- amorphous InGaZnO4 of low density (5.53 g/cm³), Zn atom (bonded to 4 O; 3.67 Å from the defect) at an O vacancy holding one H (charge -1; as H on metal; the missing O was bonded to 1 In, 1 Ga and 2 Zn; nearest metals Zn at 1.9 Å, Ga at 1.9 Å, In at 2.3 Å, Zn at 2.4 Å and Ga at 3.5 Å): r²SCAN (remark: such values missed their lab check; a learned potential made the glass; it may ionize in a larger cell; metals trap two of the electrons, and in HSE06 such forms are almost never as stable as charge +1) nuclear quadrupole coupling constant C_Q of ⁶⁷Zn 19.5 MHz, asymmetry parameter of the nuclear quadrupole interaction 0.14